DFT (PBE) run on GeO₄Si (P4̄2₁m, no. 113), (100) facet, 4.4 Å thick film finished: surface energy γ = 0.23 J/m2
PET-OMat-S (machine-learned potential) run on C₂GeSi₃ (Cc, no. 9), (010) facet, 5.0 Å thick film finished: surface energy γ = 1.25 J/m2
DFT (PBEsol) run on TiPtCuAl3 (Amm2), (010) surface, 5.5 Å film finished: surface energy γ = 1.96 J/m2
PET-MAD-S 1.6 (machine-learned potential) run on Cs₂I₆Pd (I4/mmm, no. 139), (100) facet, 9.2 Å thick film finished: surface energy γ = 0.12 J/m2
AM05 run on ZrPtSi (Pnma), (010) surface, 7.8 Å film (remark: doubtful: it includes the strain energy of another functional's geometry) finished: surface energy γ = 2.63 J/m2
DFT (r2SCAN) run on MoW (Imma, no. 74), (001) facet, 17.8 Å thick film finished: surface energy γ = 3.24 J/m2
DFT-LDA run on wurtzite zinc oxide, (101̄0) facet, 11.2 Å thick film finished: surface energy γ = 1.42 J/m2
PET-OMat-S (machine-learned potential) run on zinc-blende InP (F-43m), (110) surface, 6.3 Å film finished: surface energy γ = 0.62 J/m2 [experimental value: surface energy 0.86 J/m² (single crystal, (110) face, indentation bend fracture)]